Q: What does r²SCAN give for Cu6SnWS8 (space group F-43m)?
A: The single-axis rms displacement u_rms (Cu, 298 K) is 0.119 Å, the single-axis rms displacement u_rms (Sn, 298 K) is 0.091 Å, the single-axis rms displacement u_rms (W, 298 K) is 0.084 Å and the single-axis rms displacement u_rms (S, 298 K) is 0.099 Å.

Q: What does r²SCAN give for PtLa2BaO5 (space group P4/mbm, #127)?
A: The single-axis rms displacement u_rms (Ba, 298 K) is 0.103 Å, the single-axis rms displacement u_rms (La, 298 K) is 0.071 Å, the single-axis rms displacement u_rms (Pt, 298 K) is 0.063 Å and the single-axis rms displacement u_rms (O, 298 K) is 0.100 Å.

Q: What does r²SCAN give for OsPr2NaO6 (space group P21/c, #14)?
A: The single-axis rms displacement u_rms (Na, 298 K) is 0.086 Å, the single-axis rms displacement u_rms (Pr, 298 K) is 0.074 Å, the single-axis rms displacement u_rms (Os, 298 K) is 0.059 Å and the single-axis rms displacement u_rms (O, 298 K) is 0.086 Å.

Q: What does r²SCAN give for Bi2DyO4Cl (space group P4/mmm, #123)?
A: The single-axis rms displacement u_rms (Dy, 298 K) is 0.075 Å, the single-axis rms displacement u_rms (Bi, 298 K) is 0.075 Å, the single-axis rms displacement u_rms (O, 298 K) is 0.084 Å and the single-axis rms displacement u_rms (Cl, 298 K) is 0.131 Å.

Task: estimate the r²SCAN result for CsTeF5 (space group Pnma).
Answer: single-axis rms displacement u_rms (Cs, 298 K) 0.188 Å, single-axis rms displacement u_rms (Te, 298 K) 0.160 Å and single-axis rms displacement u_rms (F, 298 K) 0.211 Å

Q: What does r2SCAN+U give for NiMn2Ti3P6O24 (space group R3, #146)?
A: The single-axis rms displacement u_rms (Ni, 298 K) is 0.073 Å, the single-axis rms displacement u_rms (Mn, 298 K) is 0.099 Å, the single-axis rms displacement u_rms (Ti, 298 K) is 0.066 Å, the single-axis rms displacement u_rms (P, 298 K) is 0.066 Å and the single-axis rms displacement u_rms (O, 298 K) is 0.097 Å.

Q: What does r2SCAN+U give for FeIn(BO3)2 (space group R-3)?
A: The single-axis rms displacement u_rms (Fe, 298 K) is 0.062 Å, the single-axis rms displacement u_rms (In, 298 K) is 0.062 Å, the single-axis rms displacement u_rms (B, 298 K) is 0.066 Å and the single-axis rms displacement u_rms (O, 298 K) is 0.073 Å.

Task: estimate the r²SCAN result for stannite GaZn2CuSe4 (space group I-42m, #121).
Answer: single-axis rms displacement u_rms (Cu, 298 K) 0.126 Å, single-axis rms displacement u_rms (Zn, 298 K) 0.111 Å, single-axis rms displacement u_rms (Ga, 298 K) 0.097 Å and single-axis rms displacement u_rms (Se, 298 K) 0.094 Å

Q: What does r²SCAN give for TaTi5C6 (space group C2/m, #12)?
A: The single-axis rms displacement u_rms (Ti, 298 K) is 0.050 Å, the single-axis rms displacement u_rms (Ta, 298 K) is 0.046 Å and the single-axis rms displacement u_rms (C, 298 K) is 0.056 Å.

Task: estimate the r²SCAN result for Ho2O2(CN2) (space group P-3m1).
Answer: single-axis rms displacement u_rms (Ho, 298 K) 0.068 Å, single-axis rms displacement u_rms (C, 298 K) 0.083 Å, single-axis rms displacement u_rms (O, 298 K) 0.077 Å and single-axis rms displacement u_rms (N, 298 K) 0.098 Å

Task: estimate the r²SCAN result for Pd4S (space group P-421c, #114).
Answer: single-axis rms displacement u_rms (Pd, 298 K) 0.090 Å and single-axis rms displacement u_rms (S, 298 K) 0.087 Å

Q: What does r²SCAN give for TcSr2O4 (space group I4/mmm, #139)?
A: The single-axis rms displacement u_rms (Sr, 298 K) is 0.081 Å, the single-axis rms displacement u_rms (Tc, 298 K) is 0.053 Å and the single-axis rms displacement u_rms (O, 298 K) is 0.092 Å.